Simulation summary

formula, symmetry, method, calculated Eg^dir [eV]
YAg(SO4)2, R-3, DFT-r2SCAN, 4.36